crystal  symmetry  system  method  result
Co4GeSi3  R3  +2% uniaxial strain along [1-100]  DFT-PBE  atomic volume 11.4 Å^3/atom
In2Ga3AlP6  Cm  +3% uniaxial strain along [010]  GFN1-xTB (tight binding)  strain-induced change in total energy 5.946 meV/atom; uniaxial stress (tension positive) 2.696 GPa